Calculated properties

SiO2 on Si(001) under 1.5% biaxial tension, Si dangling bond (backed by three Si, a model of the Pb1 centre) (charge 0; spin moment 1 μB; 1.1 Å into the Si from the interface; nearest its centre are Si at 0.0 Å, Si at 2.3 Å and Si at 2.3 Å) in a stack | PBEsol on HSE06 geometries (remark: atoms' shifts narrowly missed their lab check; one small model of the interface) | initial-state Si 2p binding energy shift due to the defect, for a single atom 0.0 Å from the defect centre: 0.22 eV | defect-induced initial-state Si 2p binding-energy shift averaged over 2 atoms 2.3 Å from the defect center: 0.04 eV | initial-state Si 2p binding energy shift due to the defect, for a single atom 2.4 Å from the defect centre: 0.06 eV | defect-induced initial-state O 1s binding-energy shift averaged over 2 atoms 3.3 Å from the defect center: -0.01 eV | defect-induced initial-state O 1s binding-energy shift averaged over 2 atoms 3.4 Å from the defect center: 0.03 eV | initial-state Si 2p binding energy shift due to the defect, for a single atom 3.5 Å from the defect centre: 0.05 eV
SiO2/4H-SiC(11-20) interface, interstitial C (charge +2; 7.3 Å into the 4H-SiC from the interface; nearest its centre are C at 0.0 Å, C at 1.3 Å and Si at 1.9 Å) in a stack | PBEsol on HSE06 geometries (remark: atoms' shifts narrowly missed their lab check; one small model of the interface) | initial-state Si 2p binding energy shift due to the defect, for a single atom 2.9 Å from the defect centre: 1.04 eV | defect-induced initial-state C 1s binding-energy shift averaged over 3 atoms 3.1 Å from the defect center: 0.99 eV | initial-state Si 2p binding energy shift due to the defect, for a single atom 3.1 Å from the defect centre: 0.74 eV | initial-state C 1s binding energy shift due to the defect, for a single atom 3.2 Å from the defect centre: 1.01 eV | initial-state Si 2p binding energy shift due to the defect, for a single atom 3.5 Å from the defect centre: 0.74 eV